{"formula": "TaSnS₄", "sg": "P2/m, monoclinic", "xc": "PBE+D3(BJ)", "volume [Å³ per atom]": 21}
{"formula": "L21 TiCo₂Mn", "xc": "MACE-MPA-0 (machine-learned potential)", "energy of formation [eV per atom]": -0.3}
{"formula": "zinc blende ZnO", "case": "(110) surface, 9.7 Å slab", "lab value": "ZnO (P63mc): electron affinity = 4.5 eV", "xc": "HSE06@PBE", "electron affinity [eV]": 4.6}
{"formula": "PtAuSn₈", "sg": "C222, orthorhombic", "case": "(010) surface, 11.8 Å slab", "xc": "SevenNet-0 (machine-learned potential)", "surface energy [J/m²]": 0.2}
{"formula": "Rb2Bi3", "sg": "Fmmm", "xc": "DFT-PBE", "density of states within about 0.4 eV of the Fermi level [states/eV per atom]": 0.407}
{"formula": "HfPd₂", "case": "film with its surfaces parallel to the (110) planes, t ≈ 10 Å, outermost Pd atoms replaced with Au", "xc": "DFT-PBEsol", "density of states within about 0.2 eV of the Fermi level [states/eV per atom]": 0.478}
{"formula": "alpha-gallium nitride", "case": "(101̄0) surface, 13.9 Å slab", "xc": "DFT-PBE", "surface energy [J/m²]": 1.6}
{"formula": "A15 niobium-tin", "xc": "DFT-r2SCAN", "remark": "doubtful", "density of states within about 0.4 eV of the Fermi level [states/eV per atom]": 1.006}